## Sc3AlN4 (Pmmn)
r²SCAN results
lowest Γ-point phonon frequency excluding acoustic modes (imaginary reported as negative): -99.19 cm-1

## monoclinic As₂GaIn₃N₂ (Cm, #8), -0.5% biaxial strain in the (010) plane
r²SCAN results
remark: without LO-TO splitting
top zone-centre optical mode: 547 cm-1

## YAlO3 (Pnma)
optB86b-vdW results
theoretical energy band gap: 5.64 eV

## tetragonal barium platinum tin silicide (BaPtSn₂Si) (I4mm, #107)
SevenNet-0 (machine-learned potential) results
θD^el: 168.0 K

## NiSbO2 (C2221), +2% uniaxial strain along [100]
MACE-MPA-0 (machine-learned potential) results
remark: doubtful: it relaxed to a cell whose proportions differ from the given one's by over 8%; without LO-TO splitting
top zone-centre optical mode: 516 cm-1

## orthorhombic Cd₄STe₃ (Pmn2₁, #31)
r²SCAN results
E_f: -0.62 eV/atom

## tetragonal CoNiSc₂Zn₂Zr₂ (I4mm, #107)
r²SCAN results
lattice parameter along the a axis: 4.558 angstrom
cell parameter along the c axis: 13.15 angstrom
crystal density: 6.332 g cm⁻³
nearest-neighbor distance averaged over all atoms: 2.748 angstrom
minimum first-shell distance around Ni: 2.741 angstrom
maximum distance from Ni to its first-shell neighbors: 2.766 angstrom

## Cs3SO4H (P-43m)
r²SCAN results
remark: without LO-TO splitting
top zone-centre optical mode: 1076 cm-1

## hexagonal cesium zinc phosphide (CsZnP) (P6₃/mmc, #194)
LDA results
E_f: -0.45 eV/atom

## tetragonal potassium calcium bismuth arsenide (K₂Ca₂BiAs) (P4mm, #99), -0.75% biaxial strain in the (001) plane
r²SCAN results
lattice parameter along the a axis: 5.202 angstrom
cell parameter along the c axis: 8.134 angstrom
crystal density: 3.337 g cm⁻³
nearest-neighbor distance averaged over all atoms: 3.177 angstrom
minimum first-shell distance around Bi: 3.181 angstrom
maximum distance from Bi to its first-shell neighbors: 3.456 angstrom

## rhombohedral beryllium cadmium zinc telluride (BeCd₂ZnTe₄) (R3m, #160)
PET-OMAD-S (machine-learned potential) results
mean atomic volume: 29.5 Å^3/atom

## tetragonal GeHf₂O₈Si (I4̄m2, #119)
r²SCAN results
mean atomic volume: 11.1 Å^3/atom

## monoclinic SeSnTeZn (Pm, #6)
SevenNet-l3i5 (machine-learned potential) results
mean atomic volume: 30.4 Å^3/atom

## CuTl3P2Te2 (P-4m2), on the lattice of CuIn3P2Te2
PBEsol results
remark: without LO-TO splitting
top zone-centre optical mode: 294 cm-1

## trigonal As₅Ga₄In₂P (P3m1, #156)
r2SCAN+SOC results
E_f: -0.40 eV/atom

## inverse Heusler Mn₂RuSn (F4̄3m, #216)
LDA results
remark: doubtful
density of states N(E) averaged over approximately EF ± 0.2 eV: 0.467 states/eV per atom
⟨vF⟩: 2.178 10⁵ m/s
degree of spin polarisation around EF: 87.64 %
highest spin magnetic moment among all atomic sites: 2.770 μ_B

## LaIn2BiS4 (P2/m)
PBEsol results
θD^el: 214.3 K

## InGa4PAs4 (R3m)
r²SCAN results
lowest Γ-point phonon frequency excluding acoustic modes (imaginary reported as negative): 40.45 cm-1

## cubic AsBa₃Br₃ (Pm3̄m, #221)
r²SCAN results
remark: doubtful
static dielectric constant κ: 11.4

## rhombohedral LaPtNiZn intermetallic (R3m, #160)
PBEsol+DMFT results
largest lasting magnetic moment of any d shell in the paramagnetic regime: 0.061 μ_B
largest instantaneous d-electron local moment: 0.961 μ_B
ratio of the quasiparticle effective mass to the band mass: 1.171

## tetragonal iron copper nitride (FeCuN) (P4/nmm, #129)
HSE06 results
remark: doubtful
Voigt–Reuss–Hill shear modulus: 66.62 GPa
isotropic Young's modulus in the Voigt–Reuss–Hill (VRH) scheme: 173.4 GPa
second-order elastic constant C11: 294.9 GPa
second-order elastic constant C12: 72.12 GPa
second-order elastic constant C13: 103.4 GPa
second-order elastic constant C33: 183.8 GPa

## tetragonal Mn₂Al₃ intermetallic (I4/mmm, #139)
N12 results
density of states N(E) averaged over approximately EF ± 0.4 eV: 0.835 states/eV per atom
degree of spin polarisation around EF: -68.27 %
highest spin magnetic moment among all atomic sites: 1.331 μ_B

## triclinic Ag₂Al₂SSe₂Te (P1, #1)
PBEsol+D3(BJ) results
theoretical energy band gap: 1.19 eV

## Au4CuGa (Cmmm)
HSE06 results
remark: doubtful: it includes the strain energy of another functional's geometry
E_f: -0.11 eV/atom

## trigonal MgLuPt₂Al₂ intermetallic (P3̄m1, #164)
rev-vdW-DF2 results
density of states N(E) averaged over approximately EF ± 0.2 eV: 0.436 states/eV per atom

## tetragonal Zn₂Sc₂Zr intermetallic (I4/mmm, #139)
PBEsol results
E_f: -0.17 eV/atom

## orthorhombic ruthenium silicide (RuSi) (Pnma, #62)
r²SCAN results
bulk elastic modulus: 238 GPa

## hexagonal VNi₅ intermetallic (P6̄2m, #189)
LDA (VWN) results
density of states N(E) averaged over approximately EF ± 0.2 eV: 1.063 states/eV per atom

## orthorhombic cobalt boride (CoB) (Pnma, #62)
TPSS results
E_f: -0.43 eV/atom

## A15 V3Ir (Pm-3n), +1.5% shear strain between [001] and [110]
PBEsol results
density of states N(E) averaged over approximately EF ± 0.2 eV: 0.661 states/eV per atom
ΔE vs. the undeformed cell: 1.019 meV/atom
shearing stress (τ): 1.646 GPa

## tetragonal BaMgPt₂In intermetallic (I4̄m2, #119)
PBEsol results
bulk elastic modulus: 80 GPa

## tetragonal LuMgNO (P4/mmm, #123)
HSE06 results
theoretical energy band gap: 2.14 eV